MoO2 adsorbed on Mo(110) by detailed balance with unit sticking on RPBE//rev-vdW-DF2 (remark: the same calculation in rev-vdW-DF2 missed its lab check on binding energies; some starts fell apart, so it may be short-lived) → common logarithm of the desorption rate coefficient k_des in s⁻¹ at 200 °C -31.9, common logarithm of the desorption rate coefficient k_des in s⁻¹ at 300 °C -23.1, common logarithm of the desorption rate coefficient k_des in s⁻¹ at 400 °C -17.0
SiH2F2 adsorbed on the Si-terminated TaSi2(10-12) surface by detailed balance with unit sticking on optB88-vdW//rev-vdW-DF2 (remark: the same calculation in rev-vdW-DF2 missed its lab check on binding energies) → common logarithm of the desorption rate coefficient k_des in s⁻¹ at 200 °C 10.3, common logarithm of the desorption rate coefficient k_des in s⁻¹ at 300 °C 11.4, common logarithm of the desorption rate coefficient k_des in s⁻¹ at 400 °C 12.2
CH3CHCH2 adsorbate on the Co/Si-terminated CoSi2(110) facet by detailed balance with unit sticking on optB88-vdW//rev-vdW-DF2 (remark: the same calculation in rev-vdW-DF2 missed its lab check on binding energies) → common logarithm of the desorption rate coefficient k_des in s⁻¹ at 200 °C 3.2, common logarithm of the desorption rate coefficient k_des in s⁻¹ at 300 °C 5.7, common logarithm of the desorption rate coefficient k_des in s⁻¹ at 400 °C 7.5
CH3CH(CH3)CH3 adsorbate on the Al/Rh-terminated RhAl(110) facet by detailed balance with unit sticking on rev-vdW-DF2 (remark: this method missed its lab check on binding energies) → common logarithm of the desorption rate coefficient k_des in s⁻¹ at 200 °C 10.6, common logarithm of the desorption rate coefficient k_des in s⁻¹ at 300 °C 11.4, common logarithm of the desorption rate coefficient k_des in s⁻¹ at 400 °C 11.9